## reaction dmap* → CH3N(CH3)CH2C(CH3)O* + H* on Al-terminated Ni2Al3(10-11), dmap: 1-dimethylamino-2-propoxide
r2SCAN+rVV10//rev-vdW-DF2 results
remark: not checked against measurements
reaction energy (each species adsorbed separately): -0.04 eV

## reaction Cu(P(CH3)3)(acac)* → Cu(CH3C(O)CHC(CH2)O)(P(CH3)3)* + H* on Al/Cu-terminated θ-CuAl2(101), acac: acetylacetonate
r2SCAN+rVV10//rev-vdW-DF2 results
remark: this method puts whole depositions too far uphill
reaction energy (each species adsorbed separately): -0.25 eV

## reaction H2* → 2 H* on Si-terminated C54-TiSi2(111) precovered with 17.6 H per nm², 1.36 nm² cell
optB88-vdW//rev-vdW-DF2 results
remark: not checked against measurements; the surface itself rearranges; the layer has a lower arrangement that the search missed; the search may have missed a lower arrangement of the layer; may include a further rebuilding of the surface
reaction energy (each species adsorbed separately): -0.34 eV

## SiO₂(101) surface (α-cristobalite) bearing 4.9 OH/nm² as single silanols, reaction O-Co(C5H5)* + MeOH → O-Co(OMe)* + CpH (co-reactant's ligand exchange; following O-H* + CoCp2 → O-Co(C5H5)* + CpH; the grafted Co is bonded to one O and one OH of the surface), 1.63 nm² cell
rev-vdW-DF2//r2SCAN+rVV10 results
remark: not checked against measurements; the reference surface isn't in its lowest form; the reference surface relaxed to a lower form
reaction energy (from the separated reactants to the separated products): 0.44 eV
reaction energy (from the separated reactants to the adsorbed products, before desorption): -0.54 eV
desorption energy of the gaseous product: 0.98 eV

## the reaction SiH3CH3* → CH3* + SiH3* on Si-terminated tetragonal MoSi2(112) precovered with 12.1 O per nm², 1.24 nm² cell
optB88-vdW//rev-vdW-DF2 results
remark: not checked against measurements; the surface itself rearranges; the layer rearranges into a higher form than its reference, and a lower one may exist; the layer has a lower arrangement that the search missed; may include a further rebuilding of the surface
reaction energy (each species adsorbed separately): -0.43 eV

## the reaction Al(CH3CH(CH2)CH3)2(CH2CHCH2)* → Al(CH3CH(CH2)CH3)2* + CH2CHCH2* on Al-terminated NiAl(100)
RPBE//rev-vdW-DF2 results
remark: this method puts whole depositions too far uphill
reaction energy (each species adsorbed separately): -0.85 eV

## surface reaction CH₃OH_ads → CH₂OH_ads + H_ads on Mo(110) with 2.9 × 10¹⁴ cm⁻² of preadsorbed (CH₃)₃CN, 1.75 nm² cell
rev-vdW-DF2 results
remark: not checked against measurements
reaction energy (each species adsorbed separately): -0.71 eV

## chlorinated m-HfO₂(1̄11) with 9.2 Cl/nm², ligand transfer Cl* + SiI(CH3)3 → I* + SiCl(CH3)3, which hands I to a top Hf atom (originally bonded to 4 O and 3 Cl), 1.31 nm² cell
rev-vdW-DF2//r2SCAN+rVV10 results
remark: not checked against measurements; a far lower form of the product probably exists; includes the strain of a crowded layer
reaction energy (from the separated reactants to the separated products): 0.14 eV
reaction energy (from the separated reactants to the adsorbed products, before desorption): 1.61 eV

## H-transfer step from adsorbed CHCHCCHCHCHCCH to the Rh(100) surface, CHCHCCHCHCHCCH* → CHCHCCHCHCHCC* + H*
r2SCAN+rVV10//rev-vdW-DF2 results
remark: not checked against measurements
reaction energy (each species adsorbed separately): 0.11 eV

## Al(CH₃)₂Cl* + Ti(CH₃)Cl₃* → Al(CH₃)₂Cl₂* + Ti(CH₃)Cl₂* on Al₃Ti(110) (Al termination)
RPBE//rev-vdW-DF2 results
remark: this method puts whole depositions too far uphill; an adsorbate has partly split
reaction energy (each species adsorbed separately): -0.14 eV

## reaction Hf(MeCp)2N* + H* → Hf(MeCp)N* + MeCpH* on Hf/N-terminated HfN(100), MeCpH: 1-methylcyclopentadiene
RPBE//rev-vdW-DF2 results
remark: this method puts whole depositions too far uphill; an adsorbate's ring lies on the surface, and has nearly left its metal
reaction energy (each species adsorbed separately): 0.54 eV

## O-transfer step from adsorbed CCCHCHCO to the Ir(100) surface, CCCHCHCO* → CCHCHCC* + O*
optB88-vdW//rev-vdW-DF2 results
remark: not checked against measurements
reaction energy (each species adsorbed separately): 0.25 eV

## the reaction cyclo[C(CH3)(O)CHCHCHCH]* → CH3C(O)CHCHCHCH* on Pt(111)
rev-vdW-DF2 results
remark: not checked against measurements
reaction energy (each species adsorbed separately): -0.28 eV

## the reaction MoOBr* → MoO* + Br* on Si-terminated Mo5Si3(110)
r2SCAN+rVV10//rev-vdW-DF2 results
remark: this method puts whole depositions too far uphill
reaction energy (each species adsorbed separately): 0.28 eV

## clean NiO(100) surface, ligand transfer O* + CCl4 → O-CCl3* + Cl*, which hands Cl to a top Ni atom (originally bonded to 5 O), 1.38 nm² cell
rev-vdW-DF2//r2SCAN+rVV10 results
remark: not checked against measurements; other bonds change too
reaction energy (from the separated reactants to the product): -2.68 eV

## hydroxylated rutile-SnO₂(110) carrying 4.7 terminal OH nm⁻² and 4.7 bridging OH nm⁻², reaction O-H* + InMe3 → O-InMe2* + CH4 (first ligand exchange), 1.29 nm² cell
RPBE//r2SCAN+rVV10 results
remark: not checked against measurements; other bonds change too; sensitive to the slab's thickness
reaction energy (from the separated reactants to the separated products): -1.29 eV
reaction energy (from the separated reactants to the adsorbed products, before desorption): -1.19 eV
desorption energy of the gaseous product: -0.10 eV

## a-Si₃N₄ (NH₂ areal density = 4.3 nm⁻², NH areal density = 4.3 nm⁻²), etch step (*N)2(*NH)SiF + HF(g) + NH3(g) → (*N)2SiF2 + *NH2 + NH3(g) (HF breaking the Si-N back bond (to *NH), with NH3 as the proton's relay), at the Si that starts bonded to F at 1.61, N at 1.70, N at 1.78 and N at 1.82 Å, whose 1.70 Å bond breaks, 1.16 nm² cell
r2SCAN+rVV10 results
remark: not checked against measurements; one patch of a glass that a learned potential made; one site of one small amorphous model; other bonds change too; the surface is metastable, as it has a lower form
reaction energy (from the separated reactants to the separated products, at the best site found): 1.04 eV

## the reaction Al(CH3CH(CH2)CH3)3Cl* → Al(CH3CH(CH2)CH3)3* + Cl* on Al/Ru-terminated RuAl(110)
RPBE//rev-vdW-DF2 results
remark: this method puts whole depositions too far uphill
reaction energy (each species adsorbed separately): -0.50 eV

## amorphous CaMgSi2O6, reaction Ca-O + H2 → Ca-H + H-O of one molecule with one Ca-O bond, mean over 3 typical bonds
r2SCAN+rVV10 results
remark: this method missed its lab check on reaction energies; a learned potential made the glass; the search is unsure in glasses with a metal; many such bonds gave no path; at some sites the attacked bond doesn't fully break; at some sites it includes a lasting rearrangement of the glass
reaction energy (from the free gas and the empty glass, negative if favourable): 2.17 eV

## Mo(NH₃)I₂* → Mo(NH₃)I* + I* on the Mo/N-terminated β-Mo₂N(001) surface
RPBE//rev-vdW-DF2 results
remark: this method puts whole depositions too far uphill
reaction energy (each species adsorbed separately): -0.24 eV

## *CH₂NH → *CH₂N + *H on the Si/Ti-terminated Ti₅Si₃(0001) facet
optB88-vdW//rev-vdW-DF2 results
remark: not checked against measurements; the program warned about an electronic state
reaction energy (each species adsorbed separately): -1.62 eV

## hydrogen-terminated silicon (110) with one Si-H bond per top-layer atom, etch step (*Si)(*SiH)SiH2 → the surface without it + SiH2(g) (SiH2 leaving; once the site has reacted with 1 H2), 1.25 nm² cell
RPBE//r2SCAN+rVV10 results
remark: r2SCAN+rVV10 missed its lab check on desorption
reaction energy (to the separated products): 2.37 eV

## CH₂C(CH₂)N* dissociation to CH₂CN* and CH₂* on Ni–Si-terminated NiSi(111) with an adlayer of 2.6 Ni atoms nm⁻², 1.16 nm² cell
RPBE//rev-vdW-DF2 results
remark: not checked against measurements
reaction energy (each species adsorbed separately): 0.24 eV

## reaction cyclo[CH₂CH₂CHCHCH₂CHCHCH]* → cyclo[CH₂CH₂CHCHCHCHCHCH]* + H* on Al/Cu-terminated η2-CuAl(001) (axes b < c < a)
rev-vdW-DF2 results
remark: not checked against measurements
reaction energy (each species adsorbed separately): -0.08 eV